First-principles data

DFT-PBE run on trigonal Cd2ClP (No. 156), on the lattice of Cd2AsCl finished: lowest q = 0 optical phonon frequency ν_opt (minus sign if imaginary) = 34.13 cm-1